{"formula": "clean rutile SnO₂(110)", "case": "ordered monolayer of the amine C12H27N (R-NH2 → RNH2*, R = dodecyl), coverage 3.11 molecules nm⁻², 2 per surface cell", "xc": "rev-vdW-DF2", "remark": "this kind of calculation missed its lab check; sensitive to the slab's thickness; such tilts were far too large", "average tilt of the tails away from the perpendicular to the surface [deg]": 59}